## rhombohedral lanthanum aluminium oxide in R-3c, (Sr(La) + Sr(La)) complex
PBE0 results
remark: the host may rearrange around Sr_La–Sr_La(+2)
pair binding energy (Sr(La)• + Sr(La)• ⇌ (Sr(La)-Sr(La))••, isolated defects minus complex): 0.23 eV